{"formula": "InAlPAs", "sg": "R3m", "case": "+2.25% shear strain between [1-100] and [0001]", "xc": "DFT (PBE)", "energy relative to the unstrained cell [meV/atom]": 1.170, "shear stress [GPa]": 0.666}
{"formula": "Pb2SSe", "sg": "P4/mmm", "case": "+2.4% biaxial strain in the (110) plane, other dimensions held", "xc": "PET-OMat-S (machine-learned potential)", "energy relative to the unstrained cell [meV/atom]": 12.44, "mean in-plane stress, positive in tension [GPa]": 2.646}
{"formula": "Bi4Ti3O12", "sg": "C2/m", "case": "+0.8% biaxial strain in the (001) plane", "xc": "PET-OMat-S (machine-learned potential)", "energy relative to the unstrained cell [meV/atom]": 0.878, "mean in-plane stress, positive in tension [GPa]": 1.266}
{"formula": "orthorhombic WP2", "case": "under +3.6% shear between [010] and [001]", "xc": "PET-MAD-S 1.6 (machine-learned potential)", "energy relative to the unstrained cell [meV/atom]": 7.511, "shear stress [GPa]": 4.485}
{"formula": "Nb2AsP", "sg": "Imm2", "case": "-0.5% uniaxial strain along [100]", "xc": "MACE-MPA-0 (machine-learned potential)", "energy relative to the unstrained cell [meV/atom]": 0.337, "uniaxial stress, positive in tension [GPa]": -1.312}
{"formula": "β-tridymite SiO2", "sg": "P63/mmc", "case": "-3% uniaxial strain along [1-100], other dimensions held", "xc": "non-SCC DFTB (tight binding)", "energy relative to the unstrained cell [meV/atom]": 11.31, "uniaxial stress, positive in tension [GPa]": -7.528}
{"formula": "B1 Re3", "sg": "#63", "case": "+2% strain applied along the [100] axis", "xc": "PET-OMat-S (machine-learned potential)", "energy relative to the unstrained cell [meV/atom]": 4.907, "uniaxial stress, positive in tension [GPa]": 6.249}
{"formula": "Mo2 S1 Se7 W2", "sg": "#6", "case": "+4.5% biaxial strain parallel to (001)", "xc": "PET-OMat-S+D3(BJ) (machine-learned potential)", "energy relative to the unstrained cell [meV/atom]": 51.31, "mean in-plane stress, positive in tension [GPa]": 8.813}
{"formula": "Ge2 S1 Se1", "case": "ultrathin sheet, in-plane strain: +2%, biaxial", "xc": "WC", "energy relative to the unstrained cell [meV/atom]": 6.493, "mean in-plane stress, positive in tension [N/m]": 1.196}
{"formula": "LaYAl2O6", "sg": "I-42m", "case": "+1% uniaxial strain along [001], other dimensions held", "xc": "SevenNet-l3i5 (machine-learned potential)", "energy relative to the unstrained cell [meV/atom]": 1.150, "uniaxial stress, positive in tension [GPa]": 3.384}
{"formula": "α-BaSnP2O8", "case": "-4.5% [010] uniaxial strain, lateral dimensions fixed", "xc": "vdW-DF-C09", "energy relative to the unstrained cell [meV/atom]": 19.87, "uniaxial stress, positive in tension [GPa]": -10.81}
{"formula": "Mo1 S8 W3", "case": "ultrathin sheet, uniaxial strain εyy = -1%, y in-plane and ⊥ shortest lattice vector", "xc": "GFN1-xTB (tight binding)", "energy relative to the unstrained cell [meV/atom]": 0.994, "uniaxial stress, positive in tension [N/m]": -1.079}
{"formula": "Co3 Ni2 Si10", "sg": "#12", "case": "-3% strain applied along the [100] axis", "xc": "GFN1-xTB (tight binding)", "energy relative to the unstrained cell [meV/atom]": 5.405, "uniaxial stress, positive in tension [GPa]": -4.048}
{"formula": "O5 Ti3", "sg": "#12", "case": "-0.5% biaxial strain parallel to (100)", "xc": "DFT (PBEsol)", "energy relative to the unstrained cell [meV/atom]": 0.739, "mean in-plane stress, positive in tension [GPa]": -1.824}
{"formula": "Cd2 Ge1 O8 Pb1 Zn2", "sg": "#25", "case": "under +1.5% shear between [100] and [010]", "xc": "DFT (PBE)", "energy relative to the unstrained cell [meV/atom]": 0.306, "shear stress [GPa]": 0.474}
{"formula": "Sr2TiSnO6", "sg": "Fm-3m", "case": "+2% biaxial strain in the (001) plane, other dimensions held", "xc": "PET-MAD-S 1.6 (machine-learned potential)", "energy relative to the unstrained cell [meV/atom]": 12.25, "mean in-plane stress, positive in tension [GPa]": 7.362}